Computed values

At the r2SCAN meta-GGA level, the (0 1 0) surface plane of Y₃Pd (Pnma, orthorhombic) shows an E_surf of 1.10 J/m^2.

At the r2SCAN meta-GGA level, 6H-A phase of Ba₃NiSb₂O₉ shows a calculated bandgap of 2.66 eV.

According to r²SCAN+rVV10, the (1 1 0) surface plane of SrZnSnSe₄ (Ama2, orthorhombic) has an E_surf of 0.40 J/m^2.

At the PBEsol+DMFT at 600 K with a fixed double counting level, LaTi₂Rh₂ (I4/mmm, tetragonal) (double counting: fixed, bands: pbesol, kelvin: 600) shows a magnetic-ion contribution to the states at the poorer edge of the DMFT gap (0 if there is no gap or a wide band sets it) of 0.00 %.

At the r²SCAN+rVV10 level, chalcopyrite lithium aluminum telluride shows a volume of 29.7 A^3/atom.

According to HSE06 hybrid DFT, BaBi₆V₄O₂₀ (P1̄, triclinic) has a calculated bandgap of 4.30 eV.

According to diffusion Monte Carlo on cohesion (with LDA's fixed nodes, against r²SCAN+rVV10), NaSbI₄ (C2/m, monoclinic) has a DMC correction to the cohesive energy of -0.11 eV per atom.

At the r2SCAN meta-GGA level, ZrNiAl-type HoPdAl shows a volume of 19.5 A^3/atom.

According to r²SCAN+U, BaEr2CoO5 (Immm) has a mass per unit volume of 8.35 g/cm³ and an energy relative to the most stable decomposition products of 17 meV atom⁻¹.

At the r²SCAN+rVV10 level, the (0 0 1) surface plane of C₁₅H₈O₂NF₃ (Cc, monoclinic) shows an E_surf of 0.12 J/m^2.

At the r2SCAN meta-GGA level, ZrNb₃In₂C₂ (P3m1, trigonal) shows a volume of 16.4 A^3/atom.

At the r²SCAN+U level, CaVSi₂O₆ (C2/c, monoclinic) shows a formation energy of -3.07 eV per atom.

According to DD-r²SCANH with spin-orbit coupling, Y₃In₅O₁₂ (Ia3̄d, cubic) has a calculated bandgap of 4.42 eV.

According to GGA-PBEsol, Ti₆AuIn (Pm3̄, cubic) has a K0 of 134 GPa.

At the r2SCAN meta-GGA level, ScGaO₃ (P6₃/mmc, hexagonal) shows a mass per unit volume of 4.91 g/cm³, an energy relative to the most stable decomposition products of 14 meV atom⁻¹ and a cohesive energy Ec of 6.04 eV per atom.

According to r²SCAN+U, Nd2Ti2O7 (P21) has a formation energy of -3.62 eV per atom.

At the G0W0 from r²SCAN (with r²SCAN's spin-orbit coupling added) level, KInTe2 (I4/mcm) shows a calculated direct bandgap Eg,dir (G0W0 with SOC) of 2.40 eV and a calculated direct QP gap minus fundamental QP gap (G_0W_0, SOC included) of 0.36 eV.

According to r²SCAN+rVV10, BeAl₂SiN₄ (I4̄2m, tetragonal) has a K0 of 221 GPa.

At the r2SCAN meta-GGA level, MgSnN2 (Pmc21) shows a K0 of 135 GPa.

At the r²SCAN+DMFT at 600 K with a fixed double counting, paramagnetic level, C15 TaCo₂ (Fd3̄m, cubic) shows a DMFT bandgap Eg in the PM phase of 0.0 eV, a DMFT mass renormalization of 1.32, a γ per formula unit (DMFT) of 16.5 mJ/(mol K²), a largest instantaneous local magnetic moment along one axis from DMFT of 1.45 μ_B and a largest dynamically screened local magnetic moment along a single axis in the paramagnetic phase (DMFT) of 0.20 μ_B.

According to PBEsol+DMFT at 600 K with a fixed double counting, Zr₂VN₃ (Immm, orthorhombic) has a magnetic-ion contribution to the states at the poorer edge of the DMFT gap (0 if there is no gap or a wide band sets it) of 0.00 %.

At the r²SCAN+rVV10 level, CF-type monocalcium aluminate shows an elastic shear modulus of 141 GPa and an E of 344 GPa.

At the r2SCAN meta-GGA level, Sr5B4TeO14 (P4/mnc) shows a calculated bandgap of 3.54 eV.

At the HSE06 hybrid DFT level, Mn₂Sn₃O₈ (P6₃mc, hexagonal) shows a volume of 12.8 A^3/atom.